crystal	space group	theory	mass per unit volume [g cm⁻³]	average nearest-neighbor distance [Å]	unit cell dimension a [Å]	unit cell dimension c [Å]	avg. NN distance at the Ga site (14 neighbors) [Å]
Cr4Ga	I4/m	r²SCAN	7.820	2.449	6.390	2.888	2.666